First-principles data

Within DFT (r2SCAN), HfZrCuGe4 (Cmcm) is found to have a mean Bader charge (Hf) of 1.51 e, a mean Bader charge (Zr) of 1.52 e, a mean Bader charge (Cu) of -0.16 e and a mean Bader charge (Ge) of -0.72 e.
Ca6Ag5Al (Immm) was studied in DFT (r2SCAN), where its mean Bader charge (Ca) equals 1.33 e, its mean Bader charge (Ag) equals -1.32 e and its mean Bader charge (Al) equals -1.39 e.